Simulation summary

Crystal; Space group; Case; Functional; Remark; Magnetic moment per atom [μ_B/atom]
LaRuCrSi2; I-4m2, No. 119; -; AM05; -; 0.42
Cu2CoCl4; I-42m, No. 121; -; mTASK; -; 0.43
UAu2Ge2; I4/mmm, No. 139; -; DFT-r2SCAN; "not the ground state; doubtful: the cells may be in different spin or electronic states, so their differences needn't come from the stated change"; 0.56
TiOF; P41212; -; DFT (LDA); -; 0.21
Nb2MoIr3Co6; Pmmm, No. 47; +2.4% equibiaxial strain in (001); DFT-r2SCAN; -; 0.36
TlMnF3 (thallium manganese fluoride); Pm-3m, No. 221; ε_[001] = -2%, uniaxial; DFT-PBEsol; -; 0.00
Fe9Co2Pd; P4/mmm, No. 123; -; DFT-r2SCAN; -; 2.43
Ca3Fe2O5F2; I4/mmm, No. 139; -; DFT-r2SCAN; -; 0.77